Computed values

formula	symmetry	system	functional	remark	result
gas-phase dissociation GeMe(CF3)⁺ → Ge(CF3) + CH3⁺	-	-	ωB97M-V//ωB97X-D3(BJ)	not checked against measurements	dissociation energy at 0 K 3.71 eV
CHCCHCCHCHO(ads) on Ru(0001)	-	-	rev-vdW-DF2	-	zero-point energy change on adsorption -0.01 eV; net Bader charge on the adsorbate -1.32 e; work function change on adsorption (one adsorbate per 1.02 nm²) -0.54 eV; highest harmonic wavenumber of the adsorbate 3033 cm-1
3C-CSi	-	diffusion of interstitial phosphorus, path: the lowest for long-range travel, charge +1	r²SCAN	a change of spin could lower the barrier; not checked against measurements	migration barrier 2.42 eV
the gas-phase reaction CH3CH2OH + cyclo[OSiH2OSiH2OSiH2OSiH2] → CH3CH2OSiH2OSiH2OSiH2OSiH2OH	-	second reactant: a molecular model of a siloxane ring of four Si; surface modeled: silica	transition-state theory with Eckart tunneling on PW6B95-D3(BJ)//ωB97X-D3(BJ)	not checked against measurements	log10 of the rate constant in cm³ molecule⁻¹ s⁻¹ (100 °C, high-pressure limit) -28.1; log10 of the rate constant in cm³ molecule⁻¹ s⁻¹ (200 °C, high-pressure limit) -25.4; log10 of the rate constant in cm³ molecule⁻¹ s⁻¹ (300 °C, high-pressure limit) -23.6; log10 of the rate constant in cm³ molecule⁻¹ s⁻¹ (400 °C, high-pressure limit) -22.3
the gas-phase reaction W(O)HF3 → WOF2 + HF	-	-	ωB97M(2)//PBE0-D3(BJ)	not checked against measurements	reaction enthalpy at 298 K 186.5 kJ/mol
bare Mo(110)	-	C atom (bonded to H and 2 C, and to 3 Mo of the surface; one of 2 alike) of intact adsorbed MgCp2, coverage 0.89 per nm²	RPBE ΔSCF on r2SCAN+rVV10 geometries	not checked against measurements; partly dissociated, with a bond stretched by over 18%	core-level C 1s binding-energy shift (relative to C bonded to H, 2 C and Mg in gaseous MgCp2, after adding the adsorbate-free surface's work function) -0.78 eV
isolated neutral S–Re atom pair	-	lowest-energy state found, with respect to the isolated atoms	scalar-relativistic LDA	not checked against measurements; lacks spin-orbit coupling, which matters here	interaction energy (1.6 Å apart) 0.854 eV; interaction energy (1.8 Å apart) -3.904 eV; interaction energy (2 Å apart) -5.256 eV
solid CCl3F3Si (SMILES FC(F)(F)[Si](Cl)(Cl)Cl)	-	molecular crystal, space group C2/m, Z = 2 in the primitive cell	rev-vdW-DF2	this method missed its lab check on differences between like compounds	change in zero-point energy on sublimation -1.6 kJ/mol
single layer of In2S3 adopting an α-In2Se3-type lattice	-	at -1% biaxial strain, uniform polarization reversal at fixed lattice, starting with the fourfold metal below and sixfold above, s is the path length over all atoms	r2SCAN+rVV10	not checked against measurements	electrostatic potential step at s = 5.61 Å (vacuum above minus below) 1.66 V
a free-standing (001) film of 6 cation layers cut from polar orthorhombic (Pca21) Hf0.5Zr0.5O2	-	polar axis c, Hf and Zr in alternate planes, 1×2 cell, with 2 × (OH⁻ added on the positive face and H⁺ added on the negative face), doped with 2 Y for Hf and 1 O vacancy per 53 Å² cell, dopants in the middle layers	r2SCAN on r2SCAN+rVV10 geometries	not checked against measurements; the doped film is only metastable; includes a lasting rearrangement of the host; sensitive to the arrangement of H; its sign can depend on which middle layer the dopants took	change on doping in the vacuum-level step (polarization's positive face minus polarization's negative face) -0.74 eV
hydroxyl-covered monoclinic ZrO2(-111) with a bridging OH density of 4.5 × 10¹⁴ cm⁻²	-	C atom (in C5HF6O2; bonded to 3 F and C; one of 2 alike) of reacted hexafluoroacetylacetone (enol) (split into C5HF6O2 (on Zr) and H (on O)), adsorbed at an areal density of 0.75/nm²	HSE06 ΔSCF on r2SCAN+rVV10 geometries	its lab check passed, but had no case like this; other products may be lower	core-level C 1s binding energy (from the vacuum level of the adsorbate-free surface, calibrated to one measured line) 297.76 eV
initially bare Ni(100), after adsorbing 4.2 H per nm²	-	removal of one surface atom as Ni(g), 0.96 nm² cell	r2SCAN+rVV10	not checked against measurements; a rebuilt layer, which a real surface needn't reach; an upper bound; its electronic state is in doubt	removal energy (at the easiest site found, with any ligands taken from the surface) 5.75 eV
freestanding SnO2 thin film with (110) surfaces and 6 cation layers derived from the orthorhombic α-PbO2-type structure (Pbcn)	-	orientation given in the axes of a 4.7 × 5.7 × 5.2 Å cell, both faces clean	r2SCAN+rVV10	not checked against measurements	surface stress along the cell's 5.23 Å edge (positive if tensile) -1.85 N/m; surface stress perpendicular to the cell's 5.23 Å edge (positive if tensile) -1.13 N/m; magnitude of the shear surface stress along the cell's 5.23 Å edge 0.00 N/m
P21/c monoclinic Hf0.5Zr0.5O2 with cation-site Y (3.12%) and anion-site H (1.56%)	-	zero external stress, random alloy modelled by one Zr16Hf15YO63H SQS	HSE06	not checked against measurements	mean optical permittivity 4.38
dissociation of RuO2Br⁻ into RuOBr⁻ and O in the gas phase	-	-	ωB97M-V//ωB97X-D3(BJ)	not checked against measurements; unsure, as CCSD(T) disagrees	dissociation energy at 0 K 5.57 eV
aqueous conversion of [Co(C2H2O2S)(H2O)4] (octahedral, quartet, ligand bound by 1 carboxyl O and 1 thiol S) to [Co(C2H2O2S)(H2O)2] (tetrahedral, quartet, ligand bound by 1 carboxyl O and 1 thiol S)	-	balanced by liquid water; ligand, in any protonation state: thioglycolate	r2SCAN-D4/SMD//B3LYP-D4 with no outer waters	not checked against measurements	standard Gibbs energy change at 25 °C 1.6 kJ/mol
Cl-terminated Si(001)-(2×1) with rebonded SB steps	-	reaction H2(g) + Cl* → H* + HCl(g) (exchange with a surface group; the two bonds swap partners) at a surface Si atom that is rebonded to a step, 4.73 nm² supercell	r2SCAN+rVV10	not checked against measurements	adsorption energy before reaction (negative if bound) -0.09 eV; reaction energy (from the separated reactants to the separated products) 0.77 eV; reaction energy (from the separated reactants to the adsorbed products, before desorption) 0.84 eV
HfO2	Pca21	Ti on Hf's site	DD-RSH-CAM	the carriers may be the host's own; a charge may not be stable; this method missed its lab check	highest stable charge 2 e
amorphous InGaZnO4 with a low mass density of 5.53 g cm⁻³	-	O atom (bonded to 2 In and 1 Ga at 1.83 to 2.13 Å) (the higher in coupling of 2 such), undefected host, quenched structure no. 6	r2SCAN with semicore states	such values missed their lab check; a learned potential made the glass	quadrupole coupling C_Q of ¹⁷O 5.00 MHz
Cu2O(100) with 5.6 bridging OH per nm² (a model of copper's native oxide)	-	reaction Ru(tmm)(CO)3 → Ru(tmm)(CO)2* + CO (Ru(tmm)(CO)3 = tricarbonyl(trimethylenemethane)ruthenium), 1.43 nm² cell	HSE06-D3(BJ)//r2SCAN+rVV10	not checked against measurements	reaction energy (from the separated reactants to the adsorbed products) 0.31 eV; reaction energy (from the separated reactants to the separated products) 0.39 eV; desorption energy of the gaseous product 0.08 eV
thermal ALD process for WSi2 with WBr5 as the first precursor and SiH2I2 as the second reactant on Si-terminated tetragonal WSi2(112)	-	doses: 10 Pa for 2 s then 100 Pa for 10 s, with 5 s purges	a mean-field microkinetic model on RPBE//rev-vdW-DF2 (worse than guessing on published processes)	this model missed its lab check; growth from the precursor alone may be false; some by-products' volatility is assumed; saturation is unsure, as dense layers rebuild the surface; unlimited, CVD-like growth from an endless supply of gas, off the film's composition	net Si growth per cycle (400 °C) 0.00 atoms/nm²; net W growth per cycle (400 °C) 0.68 atoms/nm²
wurtzite AlN	P63mc	interstitial Mn	DD-RSH-CAM	a lower state may be missing; this method missed its lab check on levels	emission width at 300 K (hole capture at charge +1) 0.64 eV
amorphous SiO2 with a surface OH concentration of 4.1 × 10¹⁴ cm⁻²	-	etch step (*O)3SiF + HF(g) → (*O)2SiF2 + *OH (HF breaking the Si-O back bond, with a neighbouring group of the surface as the proton's relay), one Si at the site coordinated before the step to F at 1.58 Å and O at 1.60, 1.61 and 1.63 Å, 1.45 nm² simulation cell	transition-state theory on r2SCAN+rVV10	this method missed its lab check on barriers; one patch of a glass that a learned potential made; one site of one small amorphous model; the reference surface relaxed to a lower form; the surface is metastable, as it has a lower form	log10 of the rate of crossing the barrier in s⁻¹ (from the gas at 1 Torr, per free site, 250 °C) 0.1; log10 of the rate of crossing the barrier in s⁻¹ (from the gas at 1 Torr, per free site, 600 °C) 0.8; log10 of the rate constant of crossing the barrier in s⁻¹ (from the adsorbed state, 25 °C) -1.4; log10 of the rate constant of crossing the barrier in s⁻¹ (from the adsorbed state, 250 °C) 4.4; log10 of the rate constant of crossing the barrier in s⁻¹ (from the adsorbed state, 600 °C) 7.5
CH3CH2CH2(ads) on Pt(111)	-	-	rev-vdW-DF2	-	shortest bond from adsorbate C to surface Pt 2.10 Å; C-C bond length within the adsorbate 1.52 Å